ωB97M-V/SMD//B3LYP-D4 with 12 explicit outer waters gives [Sn(C2O4)(OH)2]²⁻(aq) (seesaw, singlet, ligand bound by 2 carboxyl O; ligand, in any protonation state: oxalate) a total IAO charge on the outer water molecules of -0.64 e.

ωB97M-V/SMD//B3LYP-D4 with 12 explicit outer waters predicts that aqueous-phase [Sr(C2O4)(H2O)6] (square antiprismatic, singlet, ligand bound by 2 carboxyl O; ligand, in any protonation state: oxalate) has a total IAO charge on the outer water molecules of 0.12 e.